Simulation summary

ωB97X-D3(BJ) predicts that the gas-phase protolysis SnCl4 + CH3CH(CH3)OH → Sn(CH3CH(CH3)O)Cl3 + HCl has a Sn-O distance (new bond in the first product) of 1.92 Å, a Sn-O Mayer bond order (new bond in the first product) of 0.96, a Hirshfeld charge on the Sn in the first product of 0.61 e, a H-Cl distance (new bond in the second product) of 1.28 Å and a H-Cl Mayer bond order (new bond in the second product) of 0.99.
B3LYP-D4/C-PCM predicts that TS2 (Sn(OH)3-OSn(OH)3 + H3PO4, Sn–O cleavage, SnO2 cluster model, aq.) (3 further explicit waters, etchant at 1 mol/L, a path on which the metal first binds the new group; at this point: Sn-O breaks) has a Sn-O distance (bond to the leaving group) of 3.432 Å and a magnitude of the imaginary frequency of 69 cm-1.
B3LYP-D4/C-PCM predicts that the second intermediate in the aqueous cleavage of the Sn-O bond of Sn(OH)3-OSn(OH)2CH3 (a cluster model of a tin-oxo resist) by HF2⁻ (3 further explicit waters, etchant at 1 mol/L, a path on which the metal first binds the new group; at this point: with the bond whole and a new group other than water on the metal) has a Sn-O distance (bond to the leaving group) of 2.187 Å.